Computed values

| crystal | space group | system | method | remark | result |
|---|---|---|---|---|---|
| 4Hb-TaSe2 | P63/mmc | S substituting for Se (site 2 of 2), 1 in 32 | HSE06+D3(BJ) | doubtful: the cells may differ in a second way, such as a distortion that only some of them made, so their differences needn't come from the stated change | density of states within about 0.4 eV of the Fermi level 0.388 states/eV per atom |
| V₂Ir₃Al | P4/mmm | - | optB88-vdW | - | density of states within about 0.4 eV of the Fermi level 0.781 states/eV per atom |
| YRhAu₂ | P4/mmm | - | r2SCAN+SOC | - | density of states within about 0.4 eV of the Fermi level 0.169 states/eV per atom |
| Fe₄CoGa | P4/mmm | Sn_Ga, substitution level 1/4 | r2SCAN+rVV10 | - | density of states within about 0.4 eV of the Fermi level 0.589 states/eV per atom; spin polarisation near the Fermi level -47.96 %; net spin moment of the cell 48.84 μB; largest spin moment on one atom 2.928 μB |
| Mn | P63/mmc | Ni substituting for Mn (site 1 of 2), 16.7% Ni | WC | doubtful: the average over energy may be far from the value at the Fermi level itself, and can even change the other way | density of states within about 0.4 eV of the Fermi level 1.386 states/eV per atom |
| LaAg₂Sn | P6₃/mmc | Pb_Sn, substitution level 1/8 | r2SCAN | - | density of states within about 0.4 eV of the Fermi level 0.584 states/eV per atom |
| V3Co | Pm-3n | Pd substituting for Co, 1 in 8 | BEEF-vdW | doubtful: the average over energy may be far from the value at the Fermi level itself, and can even change the other way | density of states within about 0.4 eV of the Fermi level 1.179 states/eV per atom |
| NbV₃Mo₂Al₂ | C2 | - | PBEsol | - | density of states within about 0.4 eV of the Fermi level 1.151 states/eV per atom; energy of mixing from V2MoAl and Nb2MoAl in the Ama2 structure 10.40 meV/atom |
| Sc2AsSe | P4/mmm | neutral Se-on-Sc antisite (next to 4 As and 2 Se), 32-atom cell | r2SCAN | - | density of states within about 0.4 eV of the Fermi level 0.422 states/eV per atom |
| Ti2C | R-3m | P substituting for C, 1 in 12 | optPBE-vdW | - | density of states within about 0.4 eV of the Fermi level 0.696 states/eV per atom |
| Y₈BTe₄Se₃ | R3̄m | I_Te (site 1 of 2), substitution level 1/8 | PBEsol | - | density of states within about 0.4 eV of the Fermi level 0.375 states/eV per atom |
| Ta₂NbVW₂Mo₂ | Cmcm | - | PBEsol | - | density of states within about 0.4 eV of the Fermi level 0.738 states/eV per atom; energy of mixing from TaNbWMo and TaVWMo in the Cmmm structure 11.02 meV/atom |
| Pt5SnP | P4/mmm | neutral Pt vacancy (12-fold site), 28-atom cell | r2SCAN | - | density of states within about 0.4 eV of the Fermi level 0.317 states/eV per atom |
| Zr₃Ir₂NiZnAl₂ | Cm | Hf_Zr (site 1 of 2), substitution level 1/9 | MS-B86bl | - | density of states within about 0.4 eV of the Fermi level 0.563 states/eV per atom |
| V₄N₂PAs | P6̄m2 | Cl_N, substitution level 1/8 | LDA | - | density of states within about 0.4 eV of the Fermi level 0.692 states/eV per atom |
| indium bismuthide (InBi) | P4/nmm | - | PBEsol | - | density of states within about 0.4 eV of the Fermi level 0.357 states/eV per atom |